Calculated properties

1. HfZrSbP in P-6m2, hexagonal: WC (remark: doubtful: it includes the strain energy of another functional's geometry) energy of formation -1.14 eV/atom
2. Nb3Ru in Pm-3n, cubic: MS2 energy of formation -0.17 eV/atom
3. MgAg2GeSe4 in Ama2, orthorhombic: DFT (r2SCAN) energy of formation -0.43 eV/atom
4. Pb3HgS4 in P1: PET-OMAD-S (machine-learned potential) energy of formation -0.44 eV/atom
5. Ru3Ge4 in R-3m: DFT (r2SCAN) energy of formation -0.03 eV/atom
6. C6H8FNO2 in P41: r²SCAN+D3(BJ)-ATM energy of formation -0.33 eV/atom
7. Co2Al3 in P-3m1: SevenNet-0 (machine-learned potential) energy of formation -0.56 eV/atom
8. WPd3 in P4/mmm, tetragonal: RPA@r²SCAN energy of formation -0.05 eV/atom
9. SrCd4Ge3 in P4/mmm, tetragonal: optB88-vdW energy of formation -0.18 eV/atom
10. In2LaPt in Cmcm: DFT (r2SCAN) energy of formation -0.90 eV/atom
11. SnPbC2 in P3m1, trigonal: r²SCAN+rVV10 energy of formation 1.14 eV/atom
12. Pt2Ge3 in P6_3/mmc, hexagonal: DFT (PBEsol) energy of formation -0.41 eV/atom
13. Ba3SiSe in Imma, orthorhombic: DFT (PBEsol) energy of formation -0.88 eV/atom
14. BiAsSe3 in R3m, rhombohedral: PET-OMAD-S (machine-learned potential) (remark: doubtful: it includes the strain energy of another functional's geometry) energy of formation -0.23 eV/atom
15. Be2Cd3Se2Te3 in R3m, rhombohedral: DFT (PBEsol) energy of formation -0.34 eV/atom
16. Au2CuPbSe4 in I-42m: rMS-RPBEl (remark: doubtful: it includes the strain energy of another functional's geometry) energy of formation 0.01 eV/atom
17. IrCoPbO6 in P-31c, trigonal: DFT (r2SCAN) energy of formation -1.01 eV/atom
18. Pb2CrWO6 in Fm-3m: DFT (PBEsol) energy of formation -1.73 eV/atom
19. Rh3Ni3Ru2Al8 in P4/mmm, P4/mmm order with 67% unlike pairs: DFT (r2SCAN) energy of formation -0.88 eV/atom
20. Zr4Si5Ge3 in Cm, monoclinic: optB88-vdW (remark: doubtful: it includes the strain energy of another functional's geometry) energy of formation -0.57 eV/atom
21. MoPt2-type VNi2: BEEF-vdW energy of formation -0.23 eV/atom
22. Mg3V2O8 in R-3m, rhombohedral: DFT (PBEsol) energy of formation -2.53 eV/atom
23. WCrSi3C5 in P3m1, trigonal: DFT (r2SCAN) energy of formation 0.09 eV/atom
24. InB2Al2P5 in C222_1, orthorhombic: SevenNet-0 (machine-learned potential) energy of formation -0.23 eV/atom
25. W2Se3Te in R3m, rhombohedral: DFT (LDA) (remark: doubtful: it includes the strain energy of another functional's geometry) energy of formation -0.34 eV/atom
26. Pb2Zn2SSe3 in Cm, monoclinic: DFT (PBEsol) energy of formation -0.46 eV/atom
27. FrAg2CuS2 in C2/m, monoclinic: DFT (r2SCAN) energy of formation -0.56 eV/atom
28. In2BiP in P-4m2, tetragonal: RPA@r²SCAN energy of formation -0.07 eV/atom
29. NbGeO4 in Cmmm, orthorhombic: RPA@r²SCAN energy of formation -2.24 eV/atom
30. SnGe3P4 in R-3m, rhombohedral: PET-OMAD-S+D3(BJ) (machine-learned potential) energy of formation 0.05 eV/atom
31. Fe11Si in Cmmm, orthorhombic: DFT (r2SCAN) energy of formation -0.09 eV/atom
32. Ag2As2SeS in Pc, monoclinic: r²SCAN+D3(BJ) energy of formation -0.02 eV/atom